Simulation summary

- V2N (P-31m), Sb on V's site, rich limits set by the pure elements or spontaneous vacancies, ignoring other compounds: r2SCAN (remark: not checked against measurements) Sb impurity formation energy in the V-rich limit, referenced to bulk Sb 5.21 eV, Sb impurity formation energy in the N-rich limit, referenced to bulk Sb 3.56 eV
- a 4-atom Re cluster on bare GaAs(110), lowest form found, unreacted with the surface: HSE06+D3(BJ)//r²SCAN+rVV10 (remark: the same calculation in r2SCAN+rVV10 missed its lab check; may include a change of the surface itself; rests on an intact structure that is metastable against reacting with the surface; the flat form isn't level) per-atom dissociation energy of the supported cluster into isolated adatoms 1.35 eV, per-atom atomisation energy of the adsorbed cluster into gas-phase atoms, leaving the clean slab 4.80 eV, dissociation energy into adsorbed 2-atom and 2-atom clusters 2.58 eV
- SiO2 on Si0.75Ge0.25(001) strained to the silicon lattice, Si dangling bond (backed by two Si and one Ge, a centre of the Pb family) near the interface, 0.9 Å into the Si0.75Ge0.25 from interface 1, total charge 0, reaction: Si-H + H2S → Si-SH + H2: r²SCAN + transition-state theory with a kT/h prefactor (remark: one path at one site in one model; the reactants have a lower arrangement; not checked against measurements) decadic logarithm of the forward rate constant in 1/s, corrected for zero-point energy, at 125 °C -0.3, decadic logarithm of the forward rate constant in 1/s, corrected for zero-point energy, at 400 °C 5.3
- formation of CH3C(CH3)OH* and H* from CH3CH(CH3)OH* on the Ir(111) slab with Cp preadsorbed at a surface density of 1.9 nm⁻², 1.61 nm² cell: r²SCAN+rVV10//rev-vdW-DF2 (remark: the same calculation in rev-vdW-DF2 missed its lab check on clean surfaces' barriers; the layer has a lower arrangement that the search missed; it binds differently on the clean surface; the clean surface's cell may differ in width) TS energy shift, covered minus clean surface, gas-referenced 0.16 eV
- C (Fd-3m), Fe on C's site, charge 0, atom: C with 3 C at 1.51 Å and 1 Fe at 1.74 Å, 1.7 Å from the defect: HSE06 ΔSCF on r²SCAN geometries (remark: such values missed their lab check; one k-point can split like atoms by about 0.3 eV) ΔBE(C 1s) vs. defect-free bulk -1.42 eV
- monoclinic hafnium oxide (P21/c), defect pair of a hydrogen interstitial defect and a tungsten-for-hafnium substitution, net spin 1 μB at charge +2 and 2 μB at charge +1, in a metastable form at charge +1: DD-r²SCAN (remark: the pair isn't bound at some charges; from an extrapolated curve; such barriers missed their lab check, and real ones can be far lower) classical thermal barrier for electron capture from the 1D configuration-coordinate model, starting charge state +2 0.96 eV
- a 5-atom Bi cluster on bare ZrN(100), lowest heaped or upright form: r²SCAN+rVV10 (remark: the program warned about an electronic state) shortest intracluster Bi–Bi distance 3.12 Å, closest contact with a surface N atom 2.88 Å, cluster net charge from Bader analysis -1.58 e, net spin magnetisation of the cluster by Hirshfeld partitioning 0.0 μB, E_adh (vs. isolated cluster at its as-adsorbed geometry, positive if bound) 6.87 eV
- CH3CH2OH* → CH2CH2OH* + H* step on an Ru(0001) slab with 1.9 chd per nm² already adsorbed, 1.59 nm² cell, chd: 1,3-cyclohexadiene: RPBE//rev-vdW-DF2 E_TS − E(separately adsorbed products) 0.85 eV
- aluminum arsenide (F-43m), in biaxial tension in (100), equal strains in the plane, free along its normal: r2SCAN minimum phonon frequency over q-points commensurate with a small supercell at a biaxial strain of 20% (excluding acoustic modes at Γ, imaginary given as negative) 2.28 THz
- fluorinated (111)-oriented slab of bixbyite In2O3 with 3.4 × 10¹⁴ fluorine atoms per cm², ligand transfer F* + Zn(CH3)2 → CH3* + ZnF(CH3), which hands CH3 to a top In atom (originally bonded to 3 O and 3 F), 1.78 nm² cell: r²SCAN+rVV10 q_TS(In) of the reacting atom (Bader) 1.82 e, q_TS(F) of the reacting atom (Bader) -0.81 e, q_TS(Zn) of the reacting atom (Bader) 1.00 e, q_TS(C) of the reacting atom (Bader) -0.48 e
- surface reaction CoH(PF3)4* + H* ⟶ Co(PF3)4* + H2* on the Co/Si-terminated CoSi2(110) slab: r²SCAN+rVV10//rev-vdW-DF2 (remark: the same calculation in rev-vdW-DF2 missed its lab check) activation barrier from reactants adsorbed at infinite separation 0.90 eV
- Hf0.5Zr0.5O2:Pr (Pca2₁, 6.25% cation-site substitution, 1.56% of O sites vacant for charge balance), stress-free, one quasi-random Hf15Zr15Pr2O63 cell: r²SCAN+rVV10 effective coordination number of oxygen 3.3, mean bond length at O sites 2.141 Å
- H_i in the interfacial region of Si2N2O on Si(001), 0.5 Å into the Si from interface 1, bonded to 1 Si at charge +1, bonded to 1 Si at charge -1, Fermi level at the VBM of Si, against H2 molecules: HSE06 (remark: one site in one model; not checked against measurements) defect formation energy E_f for q = 0 0.95 eV
- non-crystalline Ga-Zn oxide of metal composition Ga:Zn = 1:1, O atom (bonded to 1 Ga and 3 Zn; 3.20 Å from the defect) at an O vacancy (charge +2; the missing O was bonded to 3 Ga; nearest metals Ga at 1.8 Å, Ga at 1.8 Å, Ga at 2.3 Å, Zn at 3.3 Å and Zn at 3.4 Å): r2SCAN (remark: not checked against measurements; a learned potential made the glass; includes a lasting rearrangement of the glass; without the cell's charged background, about 0.2 eV higher per unit of positive charge; with the core hole its sign may differ) initial-state ΔBE(O 1s) vs. the O mean in the defect-free film 0.98 eV, initial-state O 1s core-level binding energy shift relative to the same atom in the defect-free structure 0.44 eV
- α-cristobalite SiO2(101) with 4.9 single silanols per nm², reaction Si-O-H* + GaMe3 → Si-O-GaMe2* + CH4 (next cycle's ligand exchange; following O-H* + SiCl4 → O-SiCl3* + HCl and then O-SiCl3* + H2O → O-SiCl2(OH)* + HCl and then O-SiCl2(OH)* + H2O → O-SiCl(OH)2* + HCl and then O-SiCl(OH)2* + H2O → O-Si(OH)3* + HCl; the grafted Si is bonded to one O of the surface), 1.63 nm² cell: RPBE//r²SCAN+rVV10 (remark: r2SCAN+rVV10 missed its lab check on barriers) energy barrier relative to the adsorbed reactants 0.71 eV, TS energy relative to isolated reactants 0.79 eV, E(TS) − E(adsorbed products) 1.52 eV, overall barrier height including desorption, max(E_j − E_i) over all states i and later states j 0.79 eV
- non-crystalline In-Zn oxide of metal composition In:Zn = 2:1, In atom (bonded to 6 O; 3.37 Å from the defect) at an O vacancy (charge +2; the missing O was bonded to 3 In and 1 Zn; nearest metals In at 2.0 Å, Zn at 2.4 Å, In at 2.5 Å, In at 2.6 Å and Zn at 3.2 Å): LAK on r²SCAN geometries (remark: such values missed their lab check, which had only other elements; a learned potential made the glass) ¹¹⁵In quadrupolar coupling constant C_Q -133 MHz
- near-interfacial O_i defect in an a-Al2O3/a-SiO2 stack, 5.6 Å into the amorphous SiO2 from interface 1, bonded to 1 O + 1 Si at charge +1, bonded to 2 Si at charge -2: TASK (remark: one site in one model; not converged with the cell's size; the same calculation in HSE06 missed its lab check) effective electron correlation energy, U_eff, of the defect in charge state 0 3.61 eV, effective electron correlation energy, U_eff, of the defect in charge state -1 -0.92 eV
- amorphous In-Ga-Zn oxide (In:Ga:Zn = 3:2:1), O atom (bonded to 2 In, 1 Ga and 1 Zn; 3.27 Å from the defect) at an O vacancy holding two H (charge +2; as one H on metal and a hydroxyl; the missing O was bonded to 2 In and 2 Ga; nearest metals Ga at 1.7 Å, In at 2.3 Å, In at 2.4 Å, Ga at 2.6 Å and In at 3.5 Å): r2SCAN (remark: such values missed their lab check; a learned potential made the glass; the sign means little, as η is near 1) oxygen-17 quadrupolar coupling C_Q 2.18 MHz, EFG asymmetry parameter η 0.90
- As_S-doped HfS2 (P-3m1) at 2.08% site fraction, 6.2×10²⁰ As/cm³, bulk layered crystal, periodic array of neutral dopants, at the undoped r2SCAN+rVV10 lattice, no spin-orbit coupling: LAK on r²SCAN+rVV10 geometries (remark: not checked against measurements; the valence band edge is ill-defined) theoretical mean energy of the lowest minority-spin As p level in the gap (above the valence band edge) 0.070 eV, theoretical bottom of the lowest minority-spin As p level in the gap (above the valence band edge) 0.00 eV, theoretical top of the lowest minority-spin As p level in the gap (above the valence band edge) 0.15 eV, filling of the lowest minority-spin As p level in the gap 100 %, share on As of the lowest minority-spin As p level in the gap 29 %
- layer of atomic O on the Si-terminated MnP-type RhSi(011) surface, axes b < a < c, 10.1 O atoms/nm²: BEEF-vdW on rescaled rev-vdW-DF2 geometries (remark: the same calculation in rev-vdW-DF2 missed its lab check on pure metals; the layer reconstructs the surface, and other reconstructions may be lower; metastable, as a structure with a displaced host atom lies over 1 eV lower) mean E_ads per O from H2O(g) with release of H2(g), negative for exothermic adsorption -0.18 eV
- F-terminated Ge(100)-(2×1) (one F per dimer atom), etch step (*Ge)2(*GeF)GeF + NH3(g) → (*Ge)2(*GeF)Ge(NH2) + HF(g) (NH3 replacing F), 1.28 nm² cell: r²SCAN+rVV10 (remark: this method missed its lab check on barriers; a lower path may exist) activation barrier relative to the adsorbed reactants 0.45 eV, TS energy relative to isolated reactants -0.49 eV, reverse barrier from an intermediate 0.20 eV, maximum energy increase from any state to any later state along the reaction path, counting desorption 1.18 eV
- clean ZnO(10-10) (wurtzite), reaction SiH3* → SiH2* + H* (further dissociation; following SiH3(NiPr2) → SiH3* + NiPr2*; the grafted Si is bonded to one O of the surface), 1.34 nm² cell: r²SCAN+rVV10 (remark: not checked against measurements) activation energy E_a 0.30 eV, reverse barrier 0.67 eV
- osmium (P63/mmc), nickel substitutional: PBEsol on r²SCAN geometries (remark: not checked against measurements) Ni defect formation energy (reference: elemental bulk Ni) 0.67 eV
- amorphous Ga-Zn oxide (Ga:Zn = 5:1), Ga atom (bonded to 4 O at 1.79 to 1.88 Å) (the lower in coupling of 2 such), defect-free, quenched sample 8: HSE06 on r²SCAN geometries (remark: such values missed their lab check; a learned potential made the glass) NQCC C_Q for Ga-71 -19.1 MHz